Compound	Symmetry	Case	Functional	Remark	Result
zincblende InP	-	B on the In site adjacent to an interstitial H atom, charge -1, C3v symmetry, local vibrational mode: the 3rd highest of 7 found about its light atoms, 2-fold degenerate	r²SCAN	the defect has a further local mode, which wasn't calculated	¹¹B→¹⁰B isotope shift of the harmonic frequency for the defect's B atom 21.0 1/cm
monoclinic ZrO2	P21/c	Si on Zr's site next to a vacancy of Zr, charge -4, C1 symmetry, local vibrational mode: the 2nd highest of 3, mainly a stretch of O-Si	r²SCAN	its lab check passed, but had no case like this	isotopic shift Δν in the harmonic approximation (³⁰Si relative to ²⁸Si at the Si atom of the defect) -6.7 1/cm; change in harmonic vibrational frequency on ¹⁸O labelling of one ¹⁶O lying 1.58 Å from the Si of the defect -34.1 1/cm
bixbyite Sc<sub>2</sub>O<sub>3</sub>	-	Al on the Sc site adjacent to an interstitial H atom, charge +1, C1 symmetry, local vibrational mode: the highest of 3, mainly a stretch of O-H	r²SCAN	rough, as the stretch pulls hard on its neighbours	H→D isotope shift of the defect's harmonic vibrational frequency -872.9 1/cm; ratio of harmonic wavenumbers before and after replacing the H atom in the defect with deuterium 1.372; change in harmonic vibrational frequency on ¹⁸O labelling of one ¹⁶O lying 0.99 Å from the H of the defect -10.7 1/cm
4H-SiC	P6<sub>3</sub>mc	Mg on the Si site adjacent to a C vacancy defect, 4H polytype, charge -1, Cs symmetry, local vibrational mode: the highest of 3, mostly of atoms other than the defect's Mg, in a phonon gap	r²SCAN	its lab check passed, but had no case like this	change in harmonic vibrational wavenumber when magnesium-26 replaces magnesium-24 in the defect center -1.0 1/cm